Computed values

a hydrogen-like model (on r2SCAN's band mass) predicts that Ga on Ge's site in Cd2Ge2AsP3 (C2) (remark: a hydrogen-like estimate) has a defect's acceptor level, above the valence-band top of 0.02 eV and a defect's deepest level, from the nearer band edge of 0.02 eV. r2SCAN+rVV10, against HSE06's band edges predicts that sodium on the cadmium site (NaCd) in ordered Mg<sub>0.75</sub>Cd<sub>0.25</sub>Se (P-43m, #215) has a defect's acceptor level, above the valence-band top of 0.95 eV and a defect's deepest level, from the nearer band edge of 0.95 eV. a hydrogen-like model (on r2SCAN+rVV10's band mass) gives nitrogen at an interstitial site (N<sub>i</sub>) in tetraindium tritelluride (In<sub>4</sub>Te<sub>3</sub>) (Pnnm, #58) (remark: a hydrogen-like estimate) a defect's acceptor level, above the valence-band top of 0.00 eV and a defect's deepest level, from the nearer band edge of 0.00 eV.